At the r²SCAN level, Ba$_{2}$TiSnO$_{6}$ (P4/mmm) (+1.2% axial strain in the [001] direction) shows an a-axis length of 5.727 Å, a c of 4.128 Å, a ρ$_{calc}$ of 6.590 g/cm3, a mean distance to the closest neighbouring atom of 2.179 Å, a shortest center-to-vertex distance in the Ti coordination polyhedron of 1.974 Å and a largest Ti–ligand distance in the first coordination shell of 2.064 Å.
At the LDA level, ordered HfSi$_{0.5}$Ge$_{0.5}$ (Pmmm) (in the unit cell of Ti$_{2}$SiGe) shows a lowest zone-centre optic mode frequency (negative when imaginary) of 104.2 cm⁻¹.
According to PET-OMat-S (machine-learned potential), gamma-triphosphorus pentanitride ((001) in-plane biaxial strain of +2.4%) has an elastic strain energy of 18.16 meV per atom and a mean in-plane normal stress in the tension-positive convention of 11.92 GPa.
At the PBEsol level, HfSnSi$_{2}$O$_{8}$ (I-4m2) shows a hole conductivity effective mass (directional harmonic mean) of 2.289 m_0.
At the PBEsol+D3 level, BaCa$_{2}$F$_{6}$ (P-3m1) (P3m1-ordered, unlike-pair fraction 17%) (remark: doubtful: it includes the strain energy of another functional's geometry) shows an E − E(P-3m1 order, 33% unlike pairs) of -3.815 meV per atom.
At the PBEsol level, Ca$_{4}$BiAs (I4mm) (pressurized to 1 GPa) shows a volume of 29 Å^3/atom.
At the r²SCAN level, Bi2RuFeO6 (R3) shows a DOS near E$_{F}$ (about ±0.2 eV) of 0.594 states/eV per atom, a spin polarization around the Fermi energy of 2.38 % and a largest local spin magnetic moment μ$_{spin}$ of 3.924 μB.
At the PET-OMAD-S (machine-learned potential) level, YPt$_{2}$InP (P4/nmm) shows a volume of 19 Å^3/atom.